scalar-relativistic r2SCAN predicts that an isolated system of one neutral potassium atom and one neutral cadmium atom (lowest electronic state found) has an energy of the next electron configuration found above the lowest (1.8 Å apart) of 0.37 eV, an energy of the next electron configuration found above the lowest (2 Å apart) of 0.21 eV, an energy of the next electron configuration found above the lowest (2.2 Å apart) of 0.07 eV, an energy of the next electron configuration found above the lowest (2.4 Å apart) of 0.07 eV, an energy of the next electron configuration found above the lowest (2.6 Å apart) of 0.22 eV and an energy of the next electron configuration found above the lowest (2.8 Å apart) of 0.37 eV.

scalar-relativistic r2SCAN predicts that an isolated system of one neutral nitrogen atom and one neutral sulfur atom (lowest electronic state found) has an energy of the next electron configuration found above the lowest (0.15 Å apart) of 0.62 eV, an energy of the next electron configuration found above the lowest (0.6 Å apart) of 0.36 eV and an energy of the next electron configuration found above the lowest (0.7 Å apart) of 0.86 eV.